Calculated properties

Within r2SCAN+rVV10 with HSE06 band edges, Pnma NaMgF3(001) on Pnma LaGaO3(001) is found to have a VBM of the film relative to the substrate of -3.00 eV and a CBM of the film relative to the substrate of 1.10 eV.